With DD-RSH-CAM, we obtain for ordered Sc₀.₅In₀.₅N (R3̄m) a computed bandgap energy of 3.15 eV.